DFT results

| Compound | Space group | System | Theory | Theoretical band gap E_g [eV] | observed |
|---|---|---|---|---|---|
| KGaSiS4 | I-4 | I-4 order with 100% unlike pairs | DFT-HSE06 | 4.4 | - |
| Tl2GeSe3 | P-1 | (001) biaxial strain, ε_∥ = +1.5%, ε_⊥ = 0 | DFT-HSE06 | 1.9 | unstrained Tl2GeSe3 (triclinic, P-1): band gap = 1.7 eV |
| SnS2 | R-3m | - | vdW-DF-C09 | 0.8 | SnS2 (P-3m1): band gap = 2.1 eV (n-type) |
| SnGe3O8 | C2/m | +2% uniaxial deformation along [100], cell otherwise fixed | GW (G0W0@PBE) | 2.9 | - |
| Hf2NiAl3 | R-3m | - | DFT-r2SCAN | 0.0 | - |
| palladium diselenide | C2/m | - | DFT-HSE06 | 0.0 | PdSe2 (orthorhombic, Pbca): band gap = 0.4 eV (polycrystal, thermal gap, p-type) |
| YHfNO2 | I212121 | at 5 GPa | DFT (LDA) | 2.4 | - |
| AuAlSnSe4 | I-4 | - | DFT-PBEsol | 0.4 | - |
| AgGa2PSe2 | I-4m2 | - | sX-LDA | 1.1 | - |
| LiHfCoGe | F-43m | - | DFT-HSE06 | 1.8 | - |
| Ti2PdSb3 | P-4m2 | - | DFT-r2SCAN | 0.0 | - |
| Ba2RuPbS6 | P4/mmm | at 1 GPa | DFT-HSE06 | 0.0 | - |
| TaHf2S3Se3 | Cm | lattice parameters set to TaPt2S3Se3 values | rev-vdW-DF2 | 0.0 | - |
| BaPbHgO2Cl2 | Cm | - | DFT-HSE06 | 4.0 | - |
| gold monosulfide | P2_1/c | - | LAK | 0.6 | - |
| Ba2SBr2 | R-3m | - | GW (G0W0@HSE06) | 5.4 | - |